Calculated properties

short-circuited capacitor of tetragonal P42/nmc HfO2(100) with Si-terminated CoSi2(001) electrodes, 8 cation planes thick, clamped to the polar phase's lattice, pseudocubic indices, fourfold axis in the plane along the polar phase's long axis, fluorite-type CoSi2 strained to fit the film, abrupt single-domain model, at the wider of its two interfaces by r2SCAN+rVV10 (remark: not checked against measurements; the electrode is strained by up to 5.6%; the film's middle turned polar; the film reconstructed here) => number of contacts from film O to electrode Si, normalized by interface area 7.6 per nm², length of the shortest contact between oxygen in the film and silicon in the electrode 1.69 Å, average O(film)–Si(electrode) bond length 1.69 Å, number of contacts from film Hf to electrode Si, normalized by interface area 30.6 per nm², length of the shortest contact between hafnium in the film and silicon in the electrode 2.93 Å, average Hf(film)–Si(electrode) bond length 3.06 Å
gaseous Ni(OH)(acac)⁻, doublet, anion of: (acetylacetonato)(hydroxo)nickel by ωB97X-D3(BJ) => shortest Ni–O bond length (central atom to ligand) 1.872 Å, longest centre–ligand distance r_max(Ni–O) 2.025 Å, min ∠O-Ni-O 89 deg, largest ∠O–Ni–O 135 deg
amorphous SiO2 (low density), one HCl molecule, guest stationary in the most stable position of one cell, its centre 3.21 Å from the nearest atom of the empty glass, nearest guest–host pair H–O at 1.95 Å by r2SCAN+rVV10 (remark: the glass is a bond-switching model) => guest harm. vib. freq. (highest, glass fixed) 2750 cm-1, 2nd highest guest harmonic frequency in the frozen-host approximation 470 cm-1, rigid-host harmonic frequency ω of guest mode 3 (in descending order of frequency) 320 cm-1, rigid-host harmonic frequency ω of guest mode 4 (in descending order of frequency) 100 cm-1, rigid-host harmonic frequency ω of guest mode 5 (in descending order of frequency) 60 cm-1, rigid-host harmonic frequency ω of guest mode 6 (in descending order of frequency) 40 cm-1
amorphous Si3N4, surface groups: 4.3 NH2/nm² + 4.3 NH/nm², reaction [C2H3O2]* + Hf(OtBu)4 → OtBu* + [C2H3O2]Hf(OtBu)3 (Hf(OtBu)4 = tetrakis(tert-butoxo)hafnium) at a full inhibitor layer of acetic acid (bound by AcOH + NH2* → C2H3O2* + NH3; 4.3 per nm²), slab cell with a surface area of 1.16 nm² by HSE06-D3(BJ)//r2SCAN+rVV10 (remark: not checked against measurements; a higher saddle may lie on the way; crowded by its periodic images; from a constrained structure, not a true saddle; its edge-sharing tetrahedra may be unusually reactive; one patch of a glass that a learned potential made; the slab has a lower form) => activation barrier from the adsorbed state 3.03 eV
rhombohedral barium titanate (R3m), Fe at the Ba position by r²SCAN => d_min(Fe–O), q = +2 1.82 Å, off-center distance of the Fe dopant, charge state +2 1.33 Å, d_min(Fe–O), q = +1 1.86 Å, off-center distance of the Fe dopant, charge state +1 1.41 Å, d_min(Fe–O), q = 0 2.04 Å, off-center distance of the Fe dopant, charge state 0 1.14 Å
gas-phase dissociation GaMe(NH2) → GaMe + NH2 by CCSD(T)//ωB97X-D3(BJ) (remark: not checked against measurements) => ΔE_diss(0 K) 2.10 eV
the gas-phase reaction Rh(acac)(chd) → Rh(chd) + acac, acac: acetylacetonato, chd: 1,3-cyclohexadiene by PBE0-D3(BJ) => length of the Rh-O bond to the dissociating ligand before dissociation 2.037 Å, total WMBO to the leaving ligand 0.69, net charge on the dissociating ligand in the undissociated reactant from Bader analysis -0.64 e, non-ZPE-corrected dissociation energy to fragments in their unrelaxed geometries 518 kJ mol⁻¹
Mn at the Mo/TiN coincidence phase boundary, (110) plane of Mo against the Ti-terminated (111) plane of TiN, 1 solute per 0.98 nm², 14:13 surface unit cell match, twist angle 0.8°, TiN strain 0.2% and -2.7% by RPBE (remark: the same calculation in r2SCAN missed its lab check; an idealized interface, with no sites tried inside the TiN) => free-surface minus interface segregation energy per solute atom (Rice-Wang, negative = embrittling), with the solute on the TiN fracture surface 0.28 eV
perovskite modification of CaZrO3, +2% biaxially strained (001) film, P21/m structure, pseudo-cubic axes a ≤ b, single-domain fixed-strain response at 0 K by LDA (remark: not checked against measurements) => secant permittivity along the film normal between ±1 MV/cm 25.7, P(1 MV/cm) − P(0) along the film normal 2.19 μC/cm², energy stored per unit volume at a through-thickness field of 1 MV/cm 1.08 J/cm³
stack of two identically oriented WSe2 monolayers with an interlayer registry halfway between AbA BcB and AbA CaC, bottom-up stacking notation, uppercase anions, clamped-ion calculation with symmetric dual-gate doping and 300 K carriers by r2SCAN+rVV10 (remark: not checked against measurements) => electronic free-energy difference ΔF from the AbA BcB configuration at 3×10¹³ electrons/cm² 14.24 meV per unit cell
amorphous phase of InGaZnO4 (3 K/ps quench), In atom (bonded to 5 O at 2.03 to 2.27 Å), no defects, quench #3 by r²SCAN (remark: such values missed their lab check, which had only other elements; a learned potential made the glass) => ¹¹⁵In nuclear quadrupole coupling constant (C_Q) -319 MHz, asymmetry parameter of the nuclear quadrupole interaction 0.28
sinoite (disilicon dinitride oxide), N vacancy neighboring C at the N position, charge +3, spin 1/2, about C1 symmetry, nucleus: O with 2 Si at 1.61 to 1.64 Å, 2.76 Å from the atom with the most spin by HSE => p-orbital spin population in the atom's PAW sphere 0.016 electrons
the reaction MoCp(CO)2(NO)(g) + 3/4 chd(g) → Mo(s) + 3/4 C6H6(g) + CpH(g) + 3/2 CO2(g) + 1/2 HCN(g) + 1/4 N2(g), chd: 1,3-cyclohexadiene by RPBE//rev-vdW-DF2 (remark: this method missed its lab check, putting depositions too far uphill) => electronic contribution to the reaction energy -1.16 eV, free energy of reaction, ΔGr, at 200 °C and a partial pressure of 1 bar for each gas -2.65 eV, free energy of reaction, ΔGr, at 300 °C and a partial pressure of 1 bar for each gas -2.93 eV, free energy of reaction, ΔGr, at 400 °C and a partial pressure of 1 bar for each gas -3.22 eV
Al–O bond cleavage in AlF2(H2O)-OAl(OH)2(H2O) (a cluster model of Al2O3) by HF together with H3O⁺ in aqueous solution, pathway with the new ligand coordinating to the metal first, 3 additional explicit waters, preformed etchant complex at 1 mol/L by ωB97M-V/SMD//B3LYP-D4 (remark: this method missed its lab check; includes the metal's uptake of water; the metal may hold too few waters; forms with a further bridge, which can be much lower, were left out) => E_elec(RC) rel. to isolated reactants -114.1 kJ mol⁻¹, electronic energy of the first saddle point (Al–F bond formation) measured from the separated reactants -87.7 kJ mol⁻¹, ΔEel of the intermediate vs. separated reactants (scissile bond intact, new non-aqua ligand on the metal) -158.0 kJ mol⁻¹, electronic energy of the second saddle point (Al-O breaking) relative to the separated-reactant asymptote -128.7 kJ mol⁻¹, electronic energy of the exit-channel complex relative to the separated-reactant asymptote -119.8 kJ mol⁻¹
amorphous multicomponent oxide with In, Ga and Zn cations in a mole ratio of 1:1:2, O atom (bonded to 1 In and 3 Zn at 2.01 to 2.11 Å), no defects, quench #4 by HSE06 on r2SCAN geometries (remark: such values missed their lab check; a learned potential made the glass) => ¹⁷O C_Q -3.44 MHz
dissociation of an isolated OsF5 molecule into OsF4 and F⁻ upon capture of a free electron by B2GP-PLYP-D3(BJ)//ωB97X-D3(BJ) (remark: not checked against measurements; a ground state's spin is unsure) => 0 K thermochemical limit for the reaction -0.22 eV
Σ13 (510)[001] symmetric tilt grain boundary in fluorite NiSi2 by RPBE (remark: not checked against measurements; a lower structure may exist; the cut leaves faces that lie above the crystal's plain ones) => W_sep 1.89 J/m²
two-atom system of uncharged Si and P in free space, state: lowest found, energy reference: free atoms by scalar-relativistic CCSD(T) (remark: not checked against measurements) => two-body interaction energy at 0.9 Å separation 83.71 eV, two-body interaction energy at 1 Å separation 56.84 eV, two-body interaction energy at 1.1 Å separation 38.23 eV, two-body interaction energy at 1.2 Å separation 24.66 eV, two-body interaction energy at 1.3 Å separation 14.77 eV, two-body interaction energy at 1.4 Å separation 7.810 eV
gas-phase formation of MoO2(CH3O)Br and HBr from MoO2Br2 and CH3OH by protonolysis by CCSD(T)//ωB97X-D3(BJ) (remark: the same calculation in ωB97M-V missed its lab check on activation energies; its basis overbinds saddles with such heavy atoms, so the barrier is probably too low) => enthalpy of activation at 298 K (singlet pathway, from separated reactants) 31.3 kJ mol⁻¹
aluminum arsenide, F interstitial, using elemental reference phases for the atomic chemical potentials by r2SCAN with HSE06 band edges (remark: a lower state may be missing; not checked against measurements) => formation energy for EF in the middle of the band gap -2.88 eV, equilibrium charge state for a mid-gap Fermi level -1 e
glassy AlF3, ligand transfer F* + AlCl(CH3)2 → Cl* + AlF(CH3)2, which hands Cl to a top Al atom (originally bonded to 5 F), A = 1.39 nm² per surface cell by r2SCAN+rVV10 (remark: this method missed its lab check on barriers; a higher saddle may lie on the way; a lower path may exist; one site of one small amorphous model; the barrier may be largely the molecule's release from another site) => activation energy from the adsorbed state 0.99 eV, energy of the transition state relative to the isolated reactants -1.12 eV, ETS − E_products(ads) 0.11 eV, overall energy barrier, desorption included (largest energy rise from any state to any later state) 2.22 eV
solid Ta(C9H20N3)(NMe2)4 (C9H20N3 has SMILES CCN=C([N-]C(C)(C)C)N(C)C), molecular solid, P21/c, 4 f.u. per primitive cell by rev-vdW-DF2 (remark: this method missed its lab check on differences between like compounds) => zero-point contribution to ΔH_sub -1.1 kJ mol⁻¹
second transition state in the aqueous cleavage of the Si-O bond of Si(OH)3-OAl(OH)2(H2O) (a cluster model of a silicate of Al) by H3PO4, 3 further explicit waters, etchant at 1 mol/L, associative path; at this point: H transfer by ωB97M-V/SMD//B3LYP-D4 => WBI(Si–O_leaving) 0.62, IAO atomic charge at the Si centre 1.89 e, IAO charge on the leaving O -0.96 e
gaseous ethylmethylamine (HNEtMe), N atom (bonded to H and 2 C), molecule in isolation by r2SCAN on r2SCAN+rVV10 geometries => Bader charge on N in the ground state -1.15 e, final-state Bader charge of N, including the core-hole charge -1.12 e
clean Ru(0001), surface Ru atom (bonded to 9 Ru, and to Mo of the adsorbate; 0.1 Å below the adsorbate-free surface's top heavy atom) beside intact adsorbed MoCl5, areal coverage of 0.99 per square nanometer by RPBE ΔSCF on r2SCAN+rVV10 geometries (remark: its lab check passed, but had no case like this) => binding energy Eb of the ruthenium 3d5/2 level with respect to the Fermi energy after calibration to one experimental line 279.75 eV, Ru 3d5/2 CLS relative to the substrate component -0.25 eV
gallium phosphide, Si at the P position, BTE-RTA, T = 300 K, q = -1, n_def = 1e20 cm⁻³, carrier-phonon scattering not included by PBEsol (partly with r2SCAN force constants) + T-matrix and Boltzmann transport (remark: the same calculation in r2SCAN missed its lab check on dopants that give free carriers; the defect's scattering is probably a little low) => phonon frequency at 50% cumulative lattice thermal conductivity 1.9 THz, mean free path below which phonons carry 50% of the heat 720 nm
gaseous InCl2(dmae), name: dichloro(2-dimethylaminoethoxo)indium by ωB97M-V//ωB97X-D3(BJ) => oxygen 2p content of the orbital vacated by vertical electron removal 75 %, hydrogen 1s content of the orbital vacated by vertical electron removal 12 %, carbon 2p content of the orbital vacated by vertical electron removal 5 %, root-mean-square (RMS) radius of the orbital from which the electron is removed in vertical ionization 1.5 Å
TiO2 with a rutile-type crystal structure, (101) film strained 50% of the way to the lattice of SnO2, space group P1, the ideal rutile cell's axes by GGA-PBEsol (remark: not checked against measurements; undoped rutile TiO2 comes out much too soft) => average polar shift of Ti in the a direction 0.002 Å, avg. Ti polar shift ∥ b 0.001 Å, average Ti polar off-centering along c 0.001 Å, formal-charge ionic polarization 0.4 μC/cm²
splitting of a free WF4Cl2 molecule into neutral WF3Cl2 and F fragments by PBE0-D3(BJ)//ωB97X-D3(BJ) (remark: not checked against measurements) => ΔE_diss(0 K) 4.31 eV
wurtzite GaN, (0001) film at -2% biaxial strain by r²SCAN (remark: not checked against measurements) => unit-cell edge length a 3.120 Å, unit-cell dimension along the c axis 5.236 Å
non-polar orthorhombic (Pbcn) HfO2 with uncompensated vacancies on 1.56% of the O sites, epitaxially constrained to the polar phase's -2% biaxially strained (001) plane, in its own most stable orientation, Hf32O63 cell by HSE06 on r2SCAN+rVV10 geometries (remark: not checked against measurements) => energy difference from the polar Pca2_1 film, E − E_film(Pca2_1) -29.2 meV per formula unit
gas-phase fragmentation of SiCl(OH)⁺ to Cl⁺ and neutral Si(OH) by ωB97M-V//ωB97X-D3(BJ) (remark: not checked against measurements) => E_diss at 0 K 8.28 eV